At the PBE0-D3(BJ)/SMD//B3LYP-D4 level, the aqueous cleavage of the Si-Si bond of Si(SiH3)2(OH)-SiH3 (a cluster model of silicon) by OH⁻ (3 further explicit waters, etchant at 1 mol/L, associative path) (remark: this method missed its lab check) shows a Gibbs energy ΔG of the post-reactive complex relative to the reactants at infinite separation (25 °C) of -73.5 kJ/mol. According to ωB97M-V/C-PCM//B3LYP-D4, the aqueous cleavage of the Si-O bond of SiF3-OSi(OH)3 (a cluster model of SiO2) by H2SO4 (3 further explicit waters, etchant at 1 mol/L, its parts already together, associative path) (remark: this method missed its lab check) has a Gibbs energy ΔG of the post-reactive complex relative to the reactants at infinite separation (25 °C) of 33.5 kJ/mol.